reaction Ru(cymene)(tmm)* → Ru(CH2C(CH)CH2)(cymene)* + H* on Ru(0001) precovered with 5.0 O per nm², 1.59 nm² cell, cymene: p-cymene, tmm: trimethylenemethane / r2SCAN+rVV10//rev-vdW-DF2 (remark: the same calculation in rev-vdW-DF2 missed its lab check on clean surfaces' barriers; the barrier may be too low, as DFT didn't follow the whole path) / activation barrier from the adsorbed reactant 0.58 eV
bare Mo(110), band of the antisymmetric Mo-N stretch of NH2 bonded to two Mo (2 modes per cell) at the reacting site after the step N2H4 → NH2* + NH2* (N2H4 dissociates at its N-N bond), 1.1 nm² cell / rev-vdW-DF2 (remark: the product may have lower forms) / mean length of the stretching bonds 2.179 Å